Crystal  Space group  Theory  Main peak of electron energy loss by TDDFT [eV]
La3MgAlSe7  P63  time-dependent r2SCAN  16.5
Cs2SeBr6  Fm-3m  time-dependent LDA  20.6
Li2S  Pnma, orthorhombic  time-dependent r2SCAN  17.7
Ir3MgB  Pm-3m, cubic  time-dependent r2SCAN  26.0
Eu2H3Cl  P-3m1  time-dependent LDA  15.2
Ru3VC  Pm-3m, cubic  time-dependent r2SCAN  27.7
AlHS2  P2_1, monoclinic  time-dependent LDA  18.2
PtB  R-3m, rhombohedral  time-dependent LDA  30.0
Mg2CaCl6  P-31m, trigonal  time-dependent LDA  19.5
PbCl2-type ThS2  Pnma, orthorhombic  time-dependent LDA  26.5
hexagonal BaVS3  P63/mmc  time-dependent r2SCAN  23.7
LiAlS2  Pmc21  time-dependent LDA  17.7